LaTiPd2 in P4/mmm
functional: MACE-MPA-0 (machine-learned potential)
remark: without LO-TO splitting
ω$_{max}$(Γ): 179 cm-1

Zr3GeO8 in I-42m, -2% biaxial strain in the (110) plane
functional: r2SCAN
remark: without LO-TO splitting
ω$_{max}$(Γ): 783 cm-1

NiCu$_{2}$Sn$_{2}$ in No. 187, fixed PdCu$_{2}$Sn$_{2}$ cell
functional: PBEsol
remark: without LO-TO splitting
ω$_{max}$(Γ): 199 cm-1

YB in No. 166
functional: r2SCAN
remark: without LO-TO splitting
ω$_{max}$(Γ): 642 cm-1